Computed values

## Cd1 Cu1 O6 Se2 (P2₁/c, #14)
LAK results
lattice constant a: 7.597 Å
lattice constant b: 10.525 Å
lattice constant c: 7.387 Å
cell angle β: 93.79 degrees